First-principles data

Formula	System	Functional	Remark	Isotropic ⁹¹Zr HFCC [MHz]
m-zirconium oxide	complex formed by a vacancy on the O sublattice and a substitutional C impurity at the O site (V_O–C_O), charge +1, spin 1/2, on the O site with 4 Zr at a mean 2.21 Å and the O site with 3 Zr at a mean 2.09 Å, about C1 symmetry, nucleus: Zr with 6 O at 2.07 to 2.24 Å and 1 C at 2.38 Å, 2.38 Å from the atom with the most spin	PBEsol on HSE06 geometries	this charge is never the stable one; the isotropic part is numerically unsure by about 3 MHz; the isotropic part lacks core polarization	-40.1